methylated amorphous SiO2 (a model of SiOCH), with 2.8 Si-CH3 and 1.4 OH per nm², reaction OH* + BuSH → SBu* + H2O (BuSH = butanethiol), 1.45 nm² cell, gas at 10 Pa by transition-state theory on rev-vdW-DF2//r2SCAN+rVV10 (remark: this method missed its lab check on sticking probabilities; one patch of a glass that a learned potential made; the slab may have a lower form; with estimated vibrations) → log10 of the net rate per site in s⁻¹, ignoring competing reactions (150 °C) -12.6, log10 of the net rate per site in s⁻¹, ignoring competing reactions (250 °C) -10.5, log10 of the net rate per site in s⁻¹, ignoring competing reactions (350 °C) -9.0, log10 of the net rate per site in s⁻¹, ignoring competing reactions (450 °C) -7.9
amorphous InGaZnO4 with 6.9 OH per nm², reaction Hf(NMe2)4 → Hf(NMe2)3* + NMe2* (Hf(NMe2)4 = tetrakis(dimethylamido)hafnium), 1.16 nm² cell, gas at 10 Pa by transition-state theory on r2SCAN+rVV10 (remark: this method missed its lab check on sticking probabilities; a lower, reacted state exists; crowded by its periodic images; one patch of a glass that a learned potential made; the product can fall back, so it assumes a further step that takes 1 s; the saddle may be that of another motion; the slab has a lower form; with estimated vibrations) → log10 of the net rate per site in s⁻¹, ignoring competing reactions (150 °C) -11.1, log10 of the net rate per site in s⁻¹, ignoring competing reactions (250 °C) -9.0, log10 of the net rate per site in s⁻¹, ignoring competing reactions (350 °C) -7.7, log10 of the net rate per site in s⁻¹, ignoring competing reactions (450 °C) -7.1
clean molybdenum (110) surface, reaction C5H13O2Si* → C3H7* + C2H6O2Si* at a full inhibitor layer of trimethoxy(propyl)silane (bound by Si(nPr)(OMe)3 → SiC5H13O2* + CH2O* + ½ H2; 2.0 per nm²), surface cell area 1.54 nm² by transition-state theory on optB88-vdW//r2SCAN+rVV10 (remark: r2SCAN+rVV10 missed its lab check on layers' densities and losses; a higher saddle may lie on the way; other bonds change too; the product can fall back, so it assumes a further step that takes 1 s; the products may lie far above their lowest places) → log10 of the net rate per site in s⁻¹, ignoring competing reactions (150 °C) -5.2, log10 of the net rate per site in s⁻¹, ignoring competing reactions (250 °C) -4.2, log10 of the net rate per site in s⁻¹, ignoring competing reactions (350 °C) -3.5, log10 of the net rate per site in s⁻¹, ignoring competing reactions (450 °C) -3.0
bare Ru(0001), reaction HfI4 → HfI3* + I*, 1.01 nm² cell, gas at 10 Pa by transition-state theory on r2SCAN+rVV10 (remark: this method missed its lab check on sticking probabilities; other bonds change too; the product can fall back, so it assumes a further step that takes 1 s) → log10 of the net rate per site in s⁻¹, ignoring competing reactions (150 °C) 0.6, log10 of the net rate per site in s⁻¹, ignoring competing reactions (250 °C) 0.4, log10 of the net rate per site in s⁻¹, ignoring competing reactions (350 °C) 0.3, log10 of the net rate per site in s⁻¹, ignoring competing reactions (450 °C) 0.2
clean TiN (100) facet, reaction Ru(chd)(CO)3 → C9H7O3Ru* + H* (by C-H scission, on the surface's metal atoms; Ru(chd)(CO)3 = tricarbonyl(1,3-cyclohexadiene)ruthenium) at a full inhibitor layer of butanethiol (bound by BuSH → C4H9S* + ½ H2; 5.6 per nm²), surface cell area 1.78 nm², p = 10 Pa by transition-state theory on optB88-vdW//r2SCAN+rVV10 (remark: not checked against measurements; from a constrained structure, not a true saddle; its electronic state is in doubt; the final products' energy is unknown; the inhibitors move aside, over an unknown barrier; the reference layer relaxed to a lower form; with estimated vibrations) → log10 of the net rate per site in s⁻¹, ignoring competing reactions (150 °C) -60.7, log10 of the net rate per site in s⁻¹, ignoring competing reactions (250 °C) -49.5, log10 of the net rate per site in s⁻¹, ignoring competing reactions (350 °C) -41.8
non-crystalline Ta₂O₅ with 4.7 surface OH groups per square nanometer, reaction MoCl5 → MoCl4* + Cl* at a full inhibitor layer of acetic acid (bound by AcOH + OH* → C2H3O2* + H2O; 3.9 per nm²), less one molecule per cell,, surface cell area 1.27 nm², p = 10 Pa by transition-state theory on r2SCAN+rVV10 (remark: not checked against measurements; in the adsorbed product the ligand only bridges to the surface; one patch of a glass that a learned potential made; the product can fall back, so it assumes a further step that takes 1 s; the slab has a lower form; with estimated vibrations) → log10 of the net rate per site in s⁻¹, ignoring competing reactions (250 °C) -7.0, log10 of the net rate per site in s⁻¹, ignoring competing reactions (400 °C) -5.8, log10 of the net rate per site in s⁻¹, ignoring competing reactions (550 °C) -7.0
amorphous Al2O3 with 7.2 OH per nm², reaction Mo(CO)6 → Mo(CO)5* + CO at a full inhibitor layer of benzotriazole (bound by benzotriazole + OH* → C6H4N3* + H2O; 3.6 per nm²), less one molecule per cell,, 1.11 nm² cell, gas at 10 Pa by transition-state theory on rev-vdW-DF2//r2SCAN+rVV10 (remark: not checked against measurements; one patch of a glass that a learned potential made; the slab has a lower form; with estimated vibrations) → log10 of the net rate per site in s⁻¹, ignoring competing reactions (150 °C) -13.1, log10 of the net rate per site in s⁻¹, ignoring competing reactions (250 °C) -10.7, log10 of the net rate per site in s⁻¹, ignoring competing reactions (350 °C) -9.1
non-crystalline HfO₂ with 6.7 surface OH groups per square nanometer, reaction EtI → I* + C2H5* (EtI = iodoethane), surface cell area 1.19 nm², p = 10 Pa by transition-state theory on rev-vdW-DF2//r2SCAN+rVV10 (remark: this method missed its lab check on sticking probabilities; one patch of a glass that a learned potential made; the product can fall back, so it assumes a further step that takes 1 s; with estimated vibrations) → log10 of the net rate per site in s⁻¹, ignoring competing reactions (150 °C) -5.0, log10 of the net rate per site in s⁻¹, ignoring competing reactions (250 °C) -4.0, log10 of the net rate per site in s⁻¹, ignoring competing reactions (350 °C) -3.9, log10 of the net rate per site in s⁻¹, ignoring competing reactions (450 °C) -5.0